We ran DFT (PBEsol) on Ni2PdTe4 [Fd-3m] and found that its cell volume per atom is 22.2 Å³/atom. We ran DFT (r2SCAN) on orthorhombic IrTiBa3O7 [Cmcm] and found that its compression modulus is 134 GPa. We ran r²SCAN+rVV10 on a triclinic SbPS4(0 1 3) slab [P-1] and found that its surface energy γ is 0.13 J m⁻². When interstitial lithium in tetragonal AlFe5Si4 [P4/mmm] is calculated with DFT (PBEsol), the E_b of one added Li atom is -5.20 eV, the voltage for inserting one lithium atom is -5.20 V, the lattice volume expansion due to a single lithium interstitial is 14.7 Å^3 and the Δμ_tot of the cell upon incorporation of a single Li atom is 0.00 Bohr magnetons. We ran DFT (r2SCAN) on rhombohedral Y4As3 [R-3m] and found that its compression modulus is 65 GPa. We ran r²SCAN+D4 on HfTe3 [P21/m] and found that its exfoliation energy is 18.7 meV Å⁻² and its exfoliation energy per unit area without the van der Waals term is 6.89 meV Å⁻². We ran DFT (r2SCAN) on a tetragonal Rh3Ni(1 1 0) slab [I4/mmm] and found that its surface energy γ is 2.47 J m⁻². When the (010) surface of Mg2CdTe3 [Cc] is calculated with r²SCAN+rVV10, the semilocal EA is 3.41 eV and the ionization energy (IE) calculated with a semilocal XC functional is 5.96 eV. We ran DFT (r2SCAN) on Zr36N2F [P-3m1] (no spin) and found that its cell volume per atom is 22.1 Å³/atom. When triclinic Mo2ScO6 [P-1] is calculated with r²SCAN+U+rVV10, the max. atomic moment is 1.02 Bohr magnetons, the magnetization is 0.00 T and the energy gain of the FM state over the most stable alternative spin configuration is -2 meV per magnetic atom. We ran r²SCAN+rVV10 on a triclinic Te3SeO8(0 0 1) slab [P-1] and found that its semilocal EA is 3.09 eV and its ionization energy (IE) calculated with a semilocal XC functional is 6.29 eV. We ran r²SCAN+rVV10 on Eu5Rh2 [C2/c] and found that its max. atomic moment is 6.84 Bohr magnetons, its magnetization is 2.10 T, its abs((N_↑ − N_↓)/(N_↑ + N_↓)) at E_F is 41 % and its energy gain of the FM state over the most stable alternative spin configuration is 19 meV per magnetic atom. We ran HSEsol on chalcopyrite AlCuTe2 and found that its heat of formation is -0.49 eV atom⁻¹. We ran DFT (r2SCAN) on triclinic CdAg2SiSeS3 [P1] and found that its cell volume per atom is 23.1 Å³/atom. When a monoclinic In2Nb5(3 1 -1) slab [C2/m] is calculated with the study of adsorption in HSE06 (starting from r²SCAN's structures), the ΔE_N* (HSE06) is -2.60 eV. When triclinic TaSn3Cu8S12 [P1] is calculated with B3LYP, the max. atomic moment is 0.32 Bohr magnetons and the magnetization is 0.02 T. We ran DFT (r2SCAN) on L21 FeCo2Si and found that its density is 7.65 g/cc, its formation energy ΔE_cp relative to the most competing phases is -44 meV/atom, its energy of cohesion is 5.10 eV atom⁻¹ and its density of states at the Fermi energy is 0.17 per eV per atom. We ran r²SCAN+rVV10 on RbSbF5 [P1] and found that its cell volume per atom is 17.1 Å³/atom. We ran DFT (r2SCAN) on a monoclinic GaCo5(1 0 0) slab [C2/m] and found that its work function Φ is 4.65 eV. When orthorhombic Al3Pd4Ca2 [Cmce] is calculated with r²SCAN+rVV10, the G is 35 GPa and the elastic modulus (E) is 93 GPa. We ran r²SCAN+rVV10 on monoclinic Bi7Ge8TaTe20 [Cm] and found that its G is 19 GPa and its elastic modulus (E) is 47 GPa. When orthorhombic HgMg2 [Pnma] is calculated with DFT (r2SCAN), the G is 21 GPa and the elastic modulus (E) is 54 GPa. When a rhombohedral Sc3N2(01-15) slab [R-3m] is calculated with DFT (r2SCAN), the surface energy γ is 1.32 J m⁻². We ran r²SCAN+rVV10 on monoclinic Al4P6S18 [C2] and found that its density is 2.53 g/cc, its formation energy ΔE_cp relative to the most competing phases is -15 meV/atom and its energy of cohesion is 3.89 eV atom⁻¹.